Task: estimate the DFT-r2SCAN result for a (110)-oriented PdAuAgCu surface (P4mm) (4.0 Å film) (remark: doubtful).
Answer: density of electronic states g(E) within roughly 0.2 eV on either side of the Fermi level 0.320 states/eV per atom

Q: What does DFT-HSE06 give for KAcCl<sub>4</sub> (Fd-3m)?
A: The calculated energy gap is 5.32 eV.

Q: What does DFT-PBEsol give for a (001)-oriented PdIn<sub>4</sub> surface (P4/nbm) (5.8 Å film)?
A: The density of electronic states g(E) within roughly 0.2 eV on either side of the Fermi level is 0.559 states/eV per atom.

Q: What does r2SCAN+SOC give for BaAg2SiS2Te2 (C2) (remark: doubtful: it includes the strain energy of another functional's geometry)?
A: The formation enthalpy is -0.84 eV atom⁻¹.

Q: What does r2SCAN+rVV10 give for CoVO<sub>4</sub> (C2/m)?
A: The average volume per atom is 10.5 Å³/atom.

Task: estimate the DFT-HSE06 result for a (10-10)-oriented La<sub>2</sub>Rh<sub>3</sub>Zn surface (P6<sub>3</sub>/mmc) (14.5 Å film).
Answer: calculated energy gap 0.00 eV

Q: What does SevenNet-0 (machine-learned potential) give for Hf<sub>2</sub>FeIr<sub>2</sub>CoGa<sub>2</sub> (P-4m2)?
A: The K<sub>0</sub> is 196 GPa.

Q: What does DFT-r2SCAN give for a Ni substitutional on Rh (Ni<sub>Rh</sub>) in Zr<sub>2</sub>NbRh (P4/mmm) (1 in 8)?
A: The density of electronic states g(E) within roughly 0.4 eV on either side of the Fermi level is 0.935 states/eV per atom.

Q: What does PBEsol+DMFT give for BaVRuO6 (P312) (remark: not the ground state)?
A: The max. long-lived d moment (PM state) is 2.242 Bohr magnetons and the instantaneous d-shell moment (maximum over sites) is 2.589 Bohr magnetons.

Q: What does DFT-HSE06 give for the (010) surface of scandium aluminate (ScAlO<sub>3</sub>) (P2<sub>1</sub>/m) (8.1 Å film)?
A: The γ<sub>surf</sub> is 1.61 J/m2.

Task: estimate the HSE12 result for B2 VRu.
Answer: density of electronic states g(E) within roughly 0.4 eV on either side of the Fermi level 1.042 states/eV per atom

Q: What does DFT-r2SCAN give for a neutral missing Ga atom (v<sub>Ga</sub>) (site 4 of 4) in Ga<sub>8</sub>NP<sub>7</sub> (R3) (32-atom cell, from the pure elements)?
A: The energy of formation is 4.08 eV.

Q: What does DFT-HSE06 give for a Cu substitutional on Ag (Cu<sub>Ag</sub>) (next to 3 Te) in Rb<sub>2</sub>Ag<sub>2</sub>SeTe (P-6m2) (1 in 8) (remark: doubtful: it includes the strain energy of another functional's geometry)?
A: The substitution energy is -0.03 eV.

Task: estimate the DFT-HSE06 result for a neutral missing Ti atom (v<sub>Ti</sub>) (next to 8 Ru) in Ti<sub>5</sub>Ru<sub>4</sub>Cu (P4/m) (30-atom cell).
Answer: density of electronic states g(E) within roughly 0.4 eV on either side of the Fermi level 0.447 states/eV per atom

Q: What does DFT-HSE06 give for the (11-20) surface of Mg2Pb3S3Se2 (R-3m) (6.0 Å film)?
A: The electron affinity (EA) is 4.08 eV.

Q: What does HISS give for a (11-20)-oriented RuTlTeO<sub>6</sub> surface (P312) (5.3 Å film)?
A: The maximum local spin moment is 0.787 Bohr magnetons.